YAu2 (space group I4/mmm, No. 139), r2SCAN structure by r²SCAN + spin-orbit coupling + Boltzmann transport with a constant mean free path (remark: the same calculation in r2SCAN missed its lab check; the mean Hall coefficient's sign depends on the scattering that is assumed) → ordinary R_H (B ∥ a, B → 0, 295 K) -1.39 ×10⁻¹⁰ m³/C, ordinary Hall resistivity per unit field ρ_H/B at 295 K for weak B along c (negative for electron-like conduction) 3.07 ×10⁻¹⁰ m³/C, directional mean of the ordinary Hall coefficient for ω_cτ ≪ 1 at 295 K (R_H < 0 for electrons) 0.098 ×10⁻¹⁰ m³/C
Si(110):H, reaction SnCl2(g) + H* → SnHCl2* (insertion in a surface bond) at a surface Si atom, 1.25 nm² cell by r²SCAN+rVV10 → saddle-point distance R(Sn···Si) of the bond formed in the reaction 2.64 Å, saddle-point distance R(Sn···H) of the bond formed in the reaction 1.87 Å, TS bond length of the scissile Si-H bond 2.20 Å, imaginary wavenumber of the transition state (lower limit) 335 cm⁻¹
H interstitial near the amorphous Al2O3/bixbyite In2O3(001) interface, 4.9 Å into the amorphous Al2O3 from interface 2, bonded to 1 O at charge +1, bonded to 2 Al at charge -1 by HSE06 (remark: one site in one model) → total spin magnetic moment (q = -1) 0.00 μB, shortest interatomic distance from the H atom to a bonded neighbour, Al, charge state -1 1.751 Å, IAO-based partial atomic charge on H at total charge -1 -0.25 e
SiF2I* → SiF2* + I* on the Si-terminated CoSi2(111) surface by harmonic transition-state theory on rev-vdW-DF2 (remark: this method missed its lab check on barriers) → log10(k_1/s⁻¹), forward step, T = 200 °C 11.9, log10(k_1/s⁻¹), forward step, T = 300 °C 12.0, log10(k_1/s⁻¹), forward step, T = 400 °C 12.0, log10 of the reverse rate constant in s⁻¹ at 300 °C, per site at unit coverages 9.2
amorphous Si3N4 surface with 4.3 NH2 nm⁻² and 4.3 NH nm⁻², MoO2Cl2 adsorbed on a full inhibitor layer of CF3C2H4SH (bound by CF3C2H4SH + NH2* → C3H4SF3* + NH3; 3.4 per nm²), 1.16 nm² cell by r²SCAN+rVV10 (remark: one patch of a glass that a learned potential made; the slab has a lower form) → smallest separation between an Mo atom of the molecule and an F atom of an inhibitor 3.05 Å, height of the precursor's Mo relative to the undisturbed layer's topmost non-H atom -0.3 Å, net Bader charge on the adsorbed molecule 0.02 e
gas-phase dissociative electron attachment e⁻ + PhNHMe → C6H6N (SMILES [NH]c1ccccc1) + CH3⁻, parent molecule: N-methylaniline by r²SCAN-D4//ωB97X-D3(BJ) (remark: not checked against measurements) → thermodynamic threshold (T = 0 K) 2.89 eV
dissociative electron ionisation of isolated Sr(OH) (products: Sr⁺, OH, 2 e⁻) by PBE0-D3(BJ)//ωB97X-D3(BJ) (remark: not checked against measurements) → thermodynamic threshold (T = 0 K) 9.70 eV
the reaction CFCOH* → CFCO* + H* on Rh(211) by optB88-vdW//rev-vdW-DF2 (remark: the same calculation in rev-vdW-DF2 missed its lab check) → energy barrier for the surface reaction from the adsorbed initial state 0.85 eV, E_a,app (from the gas-phase reactant) -3.73 eV